Simulation summary

transition-state theory on optB88-vdW//r2SCAN+rVV10 (no better than guessing on published processes) run on Ru(0001) (clean) vs. a-Ta2O5 (4.7 OH nm⁻²), initial uptake of bis(ethylcyclopentadienyl)ruthenium after the inhibitor bis(dimethylamino)dimethylsilane (100 Pa; a full layer wherever it stays), precursor pressure of 10 Pa (remark: r2SCAN+rVV10 missed its lab check on sticking probabilities; first steps on ideal surfaces, not a film's selectivity; one patch of a glass that a learned potential made; the slab has a lower form; this approach missed its lab check on selectivity; uptake on Ru(0001) is rough) finished: log10 of the uptake rate ratio of Ru(0001) to Ta2O5 at 150 °C = 62.4, log10 of the uptake rate ratio of Ru(0001) to Ta2O5 at 250 °C = 50.6